According to PBEsol, SrCa2Au [#62] has a ΔEf of -0.45 eV per atom.
At the r2SCAN+D3(BJ)-ATM level, Cs2VF4 [#139] (remark: not the ground state) shows a ΔEf of -3.06 eV per atom.